Computed values

Crystal; Symmetry; Case; Theory; Remark; Result
beta-silicon nitride; P63/m; Ir interstitial, charge -2, spin 1/2, about C3h symmetry, nucleus: N with 3 Si at 1.71 to 1.78 Å, 2.98 Å from the atom with the most spin, mean of 6 alike; HSE06; this charge is never the stable one; "principal ¹⁴N hyperfine value (smallest in size) 4.70 MHz; principal ¹⁴N hyperfine value (middle in size) 4.73 MHz; principal ¹⁴N hyperfine value (largest in size) 9.93 MHz; core-polarization part of the isotropic ¹⁴N hyperfine coupling -1.58 MHz"
H_i in a-In-W-O (In:W = 5:1); -; structure 2, 165 atoms per cell; HISS + transition-state theory with r2SCAN prefactors; "a learned potential made the glass; the activation energy is too high, to judge by measurements on In-Ga-Zn oxides"; "log10 of the defect's diffusivity in cm²/s (charge +1, at 100 °C) -23.3; log10 of the defect's diffusivity in cm²/s (charge +1, at 200 °C) -18.6; log10 of the defect's diffusivity in cm²/s (charge +1, at 300 °C) -15.5; log10 of the defect's diffusivity in cm²/s (charge +1, at 400 °C) -13.4"
ScH2Cl + AlH3 → ScH3 + AlH2Cl (gas-phase ligand exchange); -; -; collision-limit rate theory on ωB97M-V//ωB97X-D3(BJ); "not checked against measurements; no saddle was found, and the real rate may be far lower; the pair may be trapped as a complex"; "log10 of an upper bound on the rate constant in cm³ molecule⁻¹ s⁻¹ (100 °C, high-pressure limit) -18.5; log10 of an upper bound on the rate constant in cm³ molecule⁻¹ s⁻¹ (200 °C, high-pressure limit) -16.5; log10 of an upper bound on the rate constant in cm³ molecule⁻¹ s⁻¹ (300 °C, high-pressure limit) -15.2; log10 of an upper bound on the rate constant in cm³ molecule⁻¹ s⁻¹ (400 °C, high-pressure limit) -14.3"
N* on Mo(110) with 2.9 pre-adsorbed (CH3)3CN* per nm²; -; slab area 1.75 × 10⁻¹⁴ cm² per cell; optB88-vdW//rev-vdW-DF2; "the same calculation in rev-vdW-DF2 missed its lab check on clean surfaces; the clean surface's cell may differ in width"; change in adsorption energy from the clean surface (positive if weaker) -0.09 eV
4H-SiC; P63mc; Cl on C's site next to P on Si's site, 4H polytype, charge -1, spin 1/2, on the hexagonal site of C and the quasi-cubic site of Si, about C1 symmetry, nucleus: C with 4 Si at 1.84 to 1.89 Å, 1.84 Å from the atom with the most spin; DD-PBE0 on HSE06 geometries; -; net spin on the atom (in its Voronoi cell) 0.034 electrons
a shorted capacitor of wurtzite Al0.67Sc0.33N (0001) between Pt(111) electrodes; -; 8 cation planes thick, ordered alloy with zigzag chains of the rarer cation, fcc Pt strained to fit the film, abrupt single-domain model, with Hf in place of all the outermost cations at its top interface, polarized toward the top interface, at the interface that the polarization points away from; r2SCAN+rVV10; not checked against measurements; "areal density of contacts from the film's Al to the electrode's Pt 21.7 per nm²; shortest length of contacts from the film's Al to the electrode's Pt 3.00 Å; mean length of contacts from the film's Al to the electrode's Pt 3.04 Å"
MFM capacitor at V = 0 (film: Pca21 Hf0.5Zr0.5O2 (001), both electrodes: TaC (111) with Ta termination); -; 8 cation planes thick, ordered alloy, rock-salt TaC strained to fit the film, abrupt single-domain model, polarization counted from cubic fluorite, polarized from bottom to top, with one O moved from the film's outermost layer into the electrode at the top interface, one per 79 Å², neutral cell, planes counted from the interface that the polarization points away from; r2SCAN+rVV10; "not checked against measurements; an electrode reconstructed; the defect may be spread over several sites"; "defect-induced band shift relative to the Fermi level in cation plane 7 -0.18 eV; defect-induced band shift relative to the Fermi level in cation plane 8 -0.07 eV"
α-alumina; R-3c; Al-site Ca neighboring O-site Cl, charge +2, spin 1, about C1 symmetry, nucleus: Al with 6 O at 1.80 to 2.11 Å, 5.9 Å from the atom with the most spin; HSE06; -; "net spin on the atom (in its Voronoi cell) -0.006 electrons; net s spin on the atom (in its PAW sphere) -0.003 electrons; net p spin on the atom (in its PAW sphere) -0.004 electrons"